Calculated properties

NaNbF6 in R-3, rhombohedral
functional: r2SCAN
mean Bader charge on sodium atoms: 0.92 e
mean Bader charge on niobium atoms: 3.18 e
mean Bader charge on fluorine atoms: -0.68 e